tantalum(IV) sulfide [R-3m], Ru_{Ta} center, 1 in 8 by hybrid DFT (HSE06) => D(E) averaged from about 0.4 eV below to about 0.4 eV above EF 0.310 states/eV per atom
V4SO7 [Imm2], close pair by OFR2 => D(E) averaged from about 0.4 eV below to about 0.4 eV above EF 0.409 states/eV per atom, spin polarization around the Fermi energy 79.12 %, total spin magnetic moment of the cell 6.002 μB, largest single-site spin moment (m_max) 1.509 μB
NiAuBi3 [P2_1/m] by DFT (PBEsol) => D(E) averaged from about 0.4 eV below to about 0.4 eV above EF 0.447 states/eV per atom, VRH shear modulus G 18.32 GPa, VRH-averaged elastic modulus E 49.98 GPa, polycrystalline Poisson's ratio ν (Hill average) 0.364, polycrystalline longitudinal elastic wave velocity vl 2.651 km s⁻¹, transverse sound velocity vt of the polycrystalline aggregate 1.226 km s⁻¹
Y3NiAl3 [P-1] by r2SCAN+rVV10 => D(E) averaged from about 0.4 eV below to about 0.4 eV above EF 0.786 states/eV per atom
RuRh2Ga3 [P4/mmm] by HSE12s => D(E) averaged from about 0.4 eV below to about 0.4 eV above EF 0.192 states/eV per atom
Pt5PdZn2 [Pbam] by hybrid DFT (HSE06) => D(E) averaged from about 0.4 eV below to about 0.4 eV above EF 0.643 states/eV per atom
Ti4InSiC2 [P-6m2], B substituting for C, 1 in 8 by r2SCAN+SOC => D(E) averaged from about 0.4 eV below to about 0.4 eV above EF 0.370 states/eV per atom
RuRhPt2Al4 [P4mm], V_{Al}⁰ center (next to 8 Pt), 32-atom cell by AM05 => D(E) averaged from about 0.4 eV below to about 0.4 eV above EF 0.302 states/eV per atom
ordered Ba2.5Sr0.5Zn3Ga [P1], middle pair by DFT (r2SCAN) => D(E) averaged from about 0.4 eV below to about 0.4 eV above EF 0.774 states/eV per atom, energy change ΔE on forming the pair from isolated defects 0.000 eV
NiAs-type titanium(II) sulfide, O_{S} center, 1 in 18 by DFT (PBEsol) => D(E) averaged from about 0.4 eV below to about 0.4 eV above EF 0.562 states/eV per atom
SrYPb6 [Fm-3m], Sn_{Pb} center, 1 in 24 by DFT (r2SCAN) (remark: doubtful) => D(E) averaged from about 0.4 eV below to about 0.4 eV above EF 0.425 states/eV per atom
Hf2AlN MAX phase, Al_{Hf}⁰ center, 32-atom cell by hybrid DFT (HSE06) => D(E) averaged from about 0.4 eV below to about 0.4 eV above EF 0.270 states/eV per atom
Sr2Au3AgGa4 [C222], Cu_{Au} center (5-fold site), 1 in 9 by DFT (r2SCAN) => D(E) averaged from about 0.4 eV below to about 0.4 eV above EF 0.429 states/eV per atom
PtAuGa2 [P-3m1] by DFT (r2SCAN) => D(E) averaged from about 0.4 eV below to about 0.4 eV above EF 0.357 states/eV per atom
La3Rh9B2Ge [P-3m1], V_{Rh}⁰ center (14-fold site), 30-atom cell by DFT (r2SCAN) => D(E) averaged from about 0.4 eV below to about 0.4 eV above EF 0.470 states/eV per atom
Ca2Co3O8 [C2/m] by optB86b-vdW => D(E) averaged from about 0.4 eV below to about 0.4 eV above EF 0.535 states/eV per atom, spin polarization around the Fermi energy -60.10 %, largest single-site spin moment (m_max) 0.717 μB
V2W2BC3 [Cm] by vdW-DF-cx => D(E) averaged from about 0.4 eV below to about 0.4 eV above EF 0.515 states/eV per atom
RhPdCuIn [F-43m], Ag substituting for Rh, 1 in 8 by WC => D(E) averaged from about 0.4 eV below to about 0.4 eV above EF 0.327 states/eV per atom
ordered IrPt3Ge0.5Si3.5 [Pm], Pt_{i}⁰ center, 32-atom cell by r2SCAN+D3(BJ)-ATM => D(E) averaged from about 0.4 eV below to about 0.4 eV above EF 0.191 states/eV per atom
Hf2TiNbSi8 [C222], Hf_{Si}⁰ center (next to 3 Hf, 1 Nb, 9 Si and 1 Ti), 36-atom cell by rev-vdW-DF2 => D(E) averaged from about 0.4 eV below to about 0.4 eV above EF 0.343 states/eV per atom
MgIr2 [P63/mmc], neutral Ir vacancy (12-fold site), 36-atom cell by hybrid DFT (HSE06) => D(E) averaged from about 0.4 eV below to about 0.4 eV above EF 0.499 states/eV per atom
CuGa5 [I4/mcm] by LAK => D(E) averaged from about 0.4 eV below to about 0.4 eV above EF 0.283 states/eV per atom
Rh2CuNiAl2 [Fmm2] by hybrid DFT (HSE06) => D(E) averaged from about 0.4 eV below to about 0.4 eV above EF 0.355 states/eV per atom
Mg6GaO8 [Fm-3m] by TPSS => D(E) averaged from about 0.4 eV below to about 0.4 eV above EF 0.534 states/eV per atom